DFT (LDA) predicts that Rh3CuAl2 (P4/mmm) has a calculated band gap of 0.0 eV.

AM05 gives ordered Mg0.25Zn0.75Se (P-4m2) a mean electronic relative permittivity of 6.477, a long-wavelength refractive index (mean over directions) of 2.545 and a birefringence (extraordinary less ordinary index) of -0.036.

OFR2 predicts that Ta5Ru (P4/mmm) has a volume of 17 Å³ per atom.

DFT (r2SCAN) gives CaCo2SiGa (I4mm) (remark: without LO-TO splitting) a highest zone-center phonon frequency of 414 cm⁻¹.

r2SCAN+rVV10+SOC predicts that GeAs2Te4 (R-3m) (biaxially strained by +2.4% in the (0001) plane) has a volume of 28 Å³ per atom.

hybrid DFT (HSE06) gives Nb3W (Pm-3n) a volume of 18 Å³ per atom.

PET-MAD-S 1.6 (machine-learned potential) gives Cu5Si (P-62m) (under uniaxial strain of -2% in the [11-20] direction) a volume of 11 Å³ per atom.

DFT (PBEsol) gives TaWIr6 (P-6m2) (remark: without LO-TO splitting) a highest zone-center phonon frequency of 210 cm⁻¹.

DFT (r2SCAN) predicts that Y3CoAl3Si2 (P-62m) has a lattice constant a of 6.854 Å, a lattice constant c of 4.157 Å, a density of 4.545 g/cm³ and a mean distance to the nearest neighbour of 2.685 Å.

DFT (r2SCAN) predicts that RuRhZnSn (F-43m) has a volume of 15 Å³ per atom.

DFT (LDA) predicts that ZrHfAlC (P-3m1) (using the ZrNbAlC cell parameters) has a calculated band gap of 0.0 eV.

hybrid DFT (HSE06) predicts that Pd3Sn2S2 (R-3m) has a density of states within about 0.2 eV of the Fermi level of 0.281 states/eV per atom.